First-principles data

At the G0W0 from r²SCAN level, Sr3Sn2O5S2 (space group I4/mmm, no. 139) shows a G₀W₀ onset energy for fast impact ionization by hot electrons of 10.5 eV, a theoretical Eg (G0W0, as used in the ionization rates) of 2.97 eV, an onset of fast hole impact ionization (II) in one-shot GW of 6.8 eV and a G0W0 quasiparticle lifetime of electrons 15 eV above the conduction band minimum of 1.44 fs. At the r²SCAN+U level, Ag2NiTeO5 (space group P-1) (remark: the magnetic order is undecided) shows a site magnetic moment (max.) of 1.63 μB, a magnetisation μ0M of 0.00 T and an energy change from FM to the most stable non-FM ordering of -0.6 meV per magnetic atom. At the r²SCAN+U level, Ca3WO6 (space group P2_1/c, no. 14) shows a mass density of 5.17 g/cm³ and a ΔE vs. competing phases of 8 meV/atom. At the DFT-r2SCAN level, AgAlSi2As2P2 (space group P-4, no. 81) shows a V/N of 20.8 Å^3/atom.